crystal; space group; theory; K0 [GPa]
gupeiite (Fe3Si); -; DFT-r2SCAN; 176
Al5TiO9; P-1; DFT-r2SCAN; 250